Crystal  System  Theory  Remark  Result
amorphous Al2SiO5  reaction Al-O + H2 → Al-H + H-O of one molecule with one Al-O bond, at one 1.74 Å bond picked as typical, with the attacked Al bonded to 4 O, and the leaving O to 3 Al at angles of 100° and 129° to the bond  r²SCAN+rVV10  a learned potential made the glass; other bonds change too; the attacked bond doesn't fully break  zero-point contribution to the energy of reaction (referenced to the isolated molecule and pristine glass) 0.26 eV
gas-phase protolysis Ti(N(CH3)2)2Cl2 + HI → Ti(N(CH3)2)Cl2I + HN(CH3)2  -  ωB97X-D3(BJ)  -  entropy of reaction at 298 K and 1 bar 23.8 J/(mol K); zero-point vibrational energy contribution to the heat of reaction 15.6 kJ mol⁻¹